Crystal; Case; Method; Remark; Binding energy (positive if bound) relative to interstitial H 5.0 Å into the 4H-SiC (Fermi level at the VBM of 4H-SiC) [eV]; Binding energy (positive if bound) relative to interstitial H 5.0 Å into the 4H-SiC (Fermi level at mid-gap of 4H-SiC) [eV]; Binding energy (positive if bound) relative to interstitial H 5.0 Å into the 4H-SiC (Fermi level at the CBM of 4H-SiC) [eV]
extra H atom at the dangling bond of a C atom bound to three Si atoms near the interface in model 3 of SiO2 on the (0001) and (000-1) faces of 4H-SiC; in the 4H-SiC, 0.9 Å away from interface 2 with SiO2, C face (000-1); HSE06 hybrid DFT; "one site in one model; a lower structure may be missing; this method missed its lab check"; 2.67; 4.24; 1.95